Simulation summary

At the r2SCAN+SOC level, Pd8Sn2Bi (space group C2/m) (+1.6% uniaxial strain along [100]) shows a DOS within ~0.4 eV of EF of 0.427 states/eV per atom. At the mBEEF level, SrCaIr3Rh (space group R-3m, No. 166) (R-3m ordering, 25% unlike pairs) shows a DOS within ~0.4 eV of EF of 0.975 states/eV per atom. At the r²SCAN level, Mn3Fe6Ni4Pd2 (space group P-1, No. 2) shows a DOS within ~0.4 eV of EF of 0.688 states/eV per atom, a spin polarisation near the Fermi level of -53.60 % and a largest on-site spin moment of 3.475 μB. At the r²SCAN level, PbSi5CGe5 (space group P3m1) shows a DOS within ~0.4 eV of EF of 0.141 states/eV per atom. According to HSE, WFeRu6 (space group P4/mmm, No. 123) (+1.12% shear deformation between [001] and [110]) (remark: not the ground state) has a DOS within ~0.4 eV of EF of 0.836 states/eV per atom, a spin polarisation near the Fermi level of -1.18 % and a largest on-site spin moment of 3.421 μB. According to mTASK, ScNi3Ga2 (space group P6_3/mmc, No. 194) (-1% uniaxial deformation along [0001]) has a DOS within ~0.4 eV of EF of 0.419 states/eV per atom. At the SOGGA level, ZnVO3 (space group C2/c, No. 15) (ferromagnetic (001) planes stacked antiferromagnetically) shows a DOS within ~0.4 eV of EF of 0.550 states/eV per atom and a largest on-site spin moment of 1.137 μB. At the optB88-vdW level, TaVSi6C8 (space group Pm, No. 6) (-3% uniaxial deformation along [100]) shows a DOS within ~0.4 eV of EF of 0.244 states/eV per atom, a spin polarisation near the Fermi level of 3.74 % and a largest on-site spin moment of 0.535 μB. According to r²SCAN, K4NiO4 (space group C2/m, No. 12) (NM calculation) has a DOS within ~0.4 eV of EF of 1.184 states/eV per atom and an energy with respect to the ferromagnetically initialized state of 683.3 meV per Ni atom. At the GGA-PBEsol level, LaIr2In9 (space group P6/mmm, No. 191) shows a DOS within ~0.4 eV of EF of 0.433 states/eV per atom. According to HLE17, Ba3MnSb2O6 (space group P-3m1, No. 164) (under 9 GPa pressure) has a DOS within ~0.4 eV of EF of 0.192 states/eV per atom, a spin polarisation near the Fermi level of 19.03 % and a largest on-site spin moment of 4.480 μB. At the GGA-PBEsol level, Mo3InO9 (space group P6mm) (+2.4% uniaxial strain along [0001]) shows a DOS within ~0.4 eV of EF of 0.312 states/eV per atom, a spin polarisation near the Fermi level of 14.54 %, a largest on-site spin moment of 0.206 μB, a ΔE vs. the undeformed cell of 1.472 meV per atom and an axial stress under uniaxial loading (tensile positive) of 1.671 GPa. At the AM05 level, CrNbCN (space group P4/mmm, No. 123) shows a DOS within ~0.4 eV of EF of 0.402 states/eV per atom and a largest on-site spin moment of 2.011 μB. At the HSE12 level, BaFePtP2 (space group F222, No. 22) (-4.5% uniaxial deformation along [110]) shows a DOS within ~0.4 eV of EF of 0.365 states/eV per atom and a largest on-site spin moment of 3.161 μB. According to LDA, HfTi2VO8 (space group C222, No. 21) ((100) in-plane biaxial strain of -0.8%) has a DOS within ~0.4 eV of EF of 0.333 states/eV per atom, a spin polarisation near the Fermi level of 84.25 % and a largest on-site spin moment of 0.854 μB. At the LDA level, BaCrF6 (space group Fm-3m) (spins 120° spiral) shows a DOS within ~0.4 eV of EF of 0.523 states/eV per atom and a largest on-site spin moment of 1.567 μB. At the GGA-PBEsol level, NbW3Co8 (space group P-4m2, No. 115) shows a DOS within ~0.4 eV of EF of 1.554 states/eV per atom, a spin polarisation near the Fermi level of -5.65 % and a largest on-site spin moment of 0.221 μB. At the LDA level, ordered Hf0.2Ti0.8Se2 (space group P-3m1, No. 164) shows a DOS within ~0.4 eV of EF of 0.370 states/eV per atom. According to GGA-PBEsol, Mn2IrCo2PdGa2 (space group Fmm2) has a DOS within ~0.4 eV of EF of 0.520 states/eV per atom, a spin polarisation near the Fermi level of 32.18 %, a largest on-site spin moment of 3.298 μB and a total energy with respect to the P-4m2-ordered phase of 43.15 meV per atom. According to r²SCAN, ordered LaCuAs0.75P0.25 (space group Imm2, No. 44) (under 6 GPa pressure) has a DOS within ~0.4 eV of EF of 0.582 states/eV per atom. According to GGA-PBEsol, Ti8C2N3 (space group C2/m, No. 12) (under 3 GPa pressure) has a DOS within ~0.4 eV of EF of 0.495 states/eV per atom. At the HSE level, Au4In3Sn3Sb2 (space group R3m) (+1% biaxial strain in the (0001) plane, other dimensions held) shows a DOS within ~0.4 eV of EF of 0.384 states/eV per atom. According to GGA-PBEsol, Pt2Al (space group Pmma) (+1.5% biaxial strain in the (001) plane) has a DOS within ~0.4 eV of EF of 0.262 states/eV per atom, a ΔE vs. the undeformed cell of 7.884 meV per atom and a mean biaxial stress (tension positive) of 5.699 GPa. According to r²SCAN, TaSe5 (space group Cmcm, No. 63) has a DOS within ~0.4 eV of EF of 0.333 states/eV per atom. At the SG4 level, ordered Mg1.5Zn0.25Cd0.25CoSi (space group Cm, No. 8) shows a DOS within ~0.4 eV of EF of 0.342 states/eV per atom. At the r2SCAN+SOC level, WPtGe (space group Pnma) (on the lattice of TiPtGe) shows a DOS within ~0.4 eV of EF of 0.477 states/eV per atom. According to GGA-PBEsol, VCd12 (space group Im-3, No. 204) has a DOS within ~0.4 eV of EF of 0.484 states/eV per atom, a spin polarisation near the Fermi level of 14.58 % and a largest on-site spin moment of 2.337 μB. According to TM, Ni5Sn (space group R32, No. 155) (in the ferromagnetic phase) has a DOS within ~0.4 eV of EF of 1.422 states/eV per atom, a spin polarisation near the Fermi level of -17.56 % and a largest on-site spin moment of 0.234 μB. At the BEEF-vdW level, C12H16Cl2AuN4O2 (space group P-1, No. 2) (remark: doubtful: the average over energy may be far from the value at the Fermi level itself, and can even change the other way) shows a DOS within ~0.4 eV of EF of 0.074 states/eV per atom. According to HSE, Pd2VMo2Se10 (space group P-3m1, No. 164) has a DOS within ~0.4 eV of EF of 0.335 states/eV per atom, a spin polarisation near the Fermi level of 29.75 % and a largest on-site spin moment of 1.789 μB. At the r²SCAN level, TiNi2Si3 (space group I4/mmm, No. 139) shows a DOS within ~0.4 eV of EF of 0.429 states/eV per atom. At the rev-vdW-DF2 level, NbZr3Se6Te2 (space group P3m1, No. 156) shows a DOS within ~0.4 eV of EF of 0.601 states/eV per atom.